First-principles data

Calculations on gaseous RuF(CO)3⁺ (singlet, cation of: tricarbonylfluororuthenium) with ωB97X-D3(BJ) yield a largest C-Ru-F angle of 162 degrees.